DFT results

formula  symmetry  case  theory  remark  result  expt.
chalcopyrite MgSnP₂  -  -  HSE06  -  computed Eg^dir 2.13 eV; computed Eg^SOC 2.11 eV; crystal density 3.41 g/cm³; ΔE vs. competing phases -3 meV/atom  -
Li2SnO3  Immm  -  r2SCAN  -  crystal density 5.20 g/cm³; cohesive energy 4.54 eV atom⁻¹  Li2SnO3 (β, C2/c): density 4.98 g/cm³ (single crystal, X-ray density, X-ray diffraction)
HgVO₃  Pnma  element: O  r2SCAN+U  -  E_f(V_O) at the surface 2.39 eV  -
Ba₂NdN₂  Immm  -  r2SCAN+rVV10  4f moments left out; the magnetic order is undecided  largest site-resolved magnetic moment 0.06 μ_B; magnetic polarization J 0.07 T; magnitude of the spin polarisation P at the Fermi energy 4 %  -
Fe₄BAs₂  I4/mcm  -  r2SCAN  -  largest site-resolved magnetic moment 2.44 μ_B; magnetic polarization J 1.28 T; magnitude of the spin polarisation P at the Fermi energy 49 %; energy of the lowest non-ferromagnetic order relative to the ferromagnetic state 11 meV per magnetic atom  -
Hg₂ZnBeTe₄  I-42m  -  r2SCAN  -  average volume per atom 30.1 A^3/atom  -
Ru₁₁HIO₄₇  P1  -  optB86b-vdW  -  average volume per atom 15.4 A^3/atom  -
YScO₃  Ibca  -  HSE06  -  computed band gap 5.64 eV  YScO3 (amorphous): band gap 6.0 eV (film)
AlVO(PO4)  C2/c  (100) surface  r2SCAN  -  surface formation energy 1.25 J/m^2  -
ThHfO₄  I4₁/a  -  r2SCAN  -  computed band gap 5.31 eV  -
In3GaO6  Pna21  -  HSE06  -  computed band gap 2.92 eV  -
(211) Ta₃Ru₈Al₃Sn₂ surface  Pm-3m  -  r2SCAN  -  surface formation energy 2.73 J/m^2  -
CsLaTa₂O₇  P4/mmm  -  r2SCAN  -  formation energy per atom -3.22 eV atom⁻¹  -
Ti₃Tl₂B₄  P-3m1  -  r2SCAN  -  net magnetization 0.00 Bohr magnetons per atom  -
Zr3Ni2Si3  Pnma  (101) surface, no spin  r2SCAN  -  surface formation energy 1.67 J/m^2  -
PbScIn5Hf(BO3)8  R3  neutral O vacancy  r2SCAN  -  change in total cell magnetization due to one vacancy 0.00 μ_B  -